Computed values

[HSE06 on r²SCAN geometries] amorphous In-Ga-Zn-O (In:Ga:Zn = 2:1:3), Zn atom (bonded to 5 O; 2.63 Å from the defect) at interstitial H (charge -1; as H on metal; nearest metals Ga at 1.6 Å, Ga at 2.0 Å, Zn at 2.6 Å, Zn at 3.1 Å and In at 3.3 Å) (remark: such values missed their lab check; a learned potential made the glass; usually not the lowest form at this charge): ⁶⁷Zn quadrupolar coupling constant C_Q = -23.7 MHz
[r²SCAN+rVV10] one Cl2 molecule on free-standing monolayer h-BN with a ten-atom hole (two fused rings) whose 8 rim atoms each carry one H, the relaxed defect's two sides differ, and one is called the upper, dissociated (remark: bonds of the sheet break open; the molecule pulls one of the sheet's atoms from its place; HCl comes free of the sheet; one such state, which may not be the lowest): Bader charge of the molecule's atoms together = -1.07 e, shortest Cl(molecule)–B(sheet) distance = 1.81 Å, shortest Cl(molecule)–H(sheet) distance = 1.29 Å, total m_spin = 0.00 μB
[HSE06 on r²SCAN geometries] amorphous ternary oxide containing indium and zinc in a mole ratio of 1 to 3, O atom (bonded to 2 In and 2 Zn at 2.01 to 2.32 Å), defect-free, melt-quenched sample 1 (remark: such values missed their lab check; a learned potential made the glass): oxygen-17 quadrupolar coupling C_Q = 3.43 MHz
[B2GP-PLYP-D3(BJ)//ωB97X-D3(BJ)] gaseous Al(tBu)2, name: bis(tert-butyl)aluminium: adiabatic IE = 5.80 eV
[r²SCAN-D4//PBE0-D3(BJ)] gas-phase reaction BH2(NEtMe) → BH3 + MeN=CHMe (remark: not checked against measurements; the saddle lies below the separated products): enthalpy of activation, ΔH‡, at T = 298 K for one step = 195.6 kJ/mol
[r²SCAN-D4//ωB97X-D3(BJ)] gas-phase dissociative electron attachment e⁻ + nBu → CH3CH2CH2CH + H⁻, parent molecule: butyl radical (remark: not checked against measurements; a ground state's spin is unsure): thermochemical threshold E_th(0 K) = 3.78 eV
[rev-vdW-DF2] SiH3(NMe2) adsorbed on bare CoSi2(111), ending in a Si-Co-Si trilayer, associative (non-dissociative) adsorption at 0.91 nm⁻² (remark: not checked against measurements; at best metastable, as a reacted form is lower in r2SCAN+rVV10): E_ads (negative for stable adsorption) = -1.02 eV
[a collision-limit estimate on PBE0-D3(BJ)] gas-phase reaction WO2(OtBu)2 → WO2(OtBu) + OtBu (remark: not checked against measurements): log10 k_∞ (s⁻¹), upper bound, 200 °C = -28.4, log10 k_∞ (s⁻¹), upper bound, 300 °C = -19.8, log10 k_∞ (s⁻¹), upper bound, 400 °C = -13.8
[HSE06-D3(BJ)//r²SCAN+rVV10] β-ZrF4(100), ligand transfer F* + AlCl(CH3)2 → Cl* + AlF(CH3)2, which hands Cl to a top Zr atom (originally bonded to 6 F; already with 1 Cl in place of as many F), 1.54 nm² cell (remark: not checked against measurements): adsorption energy E_ads prior to reaction, with negative values for exothermic adsorption = -1.70 eV, reaction energy from the separated reactants to the separated products = 0.42 eV, reaction energy with products still adsorbed, relative to the separated reactants = -1.61 eV, desorption energy of the product molecule = 2.02 eV, reaction energy from the separated reactants to the separated products, in the surface's lowest form found = 0.31 eV
[r²SCAN+rVV10] amorphous Si4O5N2, reaction Si-O + NH3 → Si-NH2 + H-O of one molecule with one Si-O bond, at one 1.62 Å bond picked as typical, with the attacked Si bonded to 3 O and 1 N, and the leaving O to 2 Si at an angle of 124° to the bond (remark: a learned potential made the glass; the attacked bond doesn't fully break): change in zero-point energy from the isolated gas molecule and empty glass to the transition state = 0.10 eV
[r²SCAN-D4//ωB97X-D3(BJ)] gas-phase dissociative electron attachment e⁻ + Si(nPr) → Si + nPr⁻ (remark: not checked against measurements): thermochemical threshold E_th(0 K) = 2.86 eV
[r2SCAN meta-GGA] an O vacancy near the interface of amorphous SiO2 on amorphous InGaZnO4, 1.2 Å into the amorphous InGaZnO4 from interface 2, at a site bonded to 3 In, Fermi level at the VBM of amorphous InGaZnO4, against O2 molecules (remark: one site in one model; an unsure charge correction; not checked against measurements): ΔE_f, charge state -1 = 6.05 eV